First-principles data

A sheet of Nb2RhS6 (C2/m) (1 layer) was studied in HSE06+D3(BJ), where its density of states N(E) averaged over approximately EF ± 0.2 eV equals 0.157 states/eV per atom.